Simulation summary

GGA-PBE predicts that monoclinic O$_{6}$Si$_{2}$Ti [C2, monoclinic] has a shortest distance from O to its first shell of neighbours of 1.630 Å and a longest distance from O to its first shell of neighbours of 1.814 Å.